First-principles data

compound	space group	system	functional	remark	result
NbS (niobium sulfide)	Cmcm	-	PBEsol+DMFT	-	computed bandgap energy 0.0 eV
Al2Te5 (aluminum telluride)	Cmc21	-	rVV10	without LO-TO splitting	highest optical phonon frequency at Γ 358 cm-1
ScGa2AlN4	Amm2	+1.5% uniaxial strain along [100]	DD-RSH-CAM	-	computed lowest direct bandgap 4.193 eV
S2Se2Te2Ti3	P3m1	-	LDA	-	ΔHf -1.1 eV atom⁻¹
Ni4O3Se	I-42m	-	PBEsol	-	ΔHf -0.5 eV atom⁻¹
Hf3Se5Te	P3m1	-	rVV10	without LO-TO splitting	highest optical phonon frequency at Γ 213 cm-1
intermetallic Ag10InSn	C2/m	(001) plane strained biaxially by +3%	PET-OMat-S (machine-learned potential)	without LO-TO splitting	highest optical phonon frequency at Γ 148 cm-1
ordered Cs0.25K0.25Rb0.5LiTe	I4mm	(001) plane strained biaxially by +0.75%	PBEsol	without LO-TO splitting	highest optical phonon frequency at Γ 317 cm-1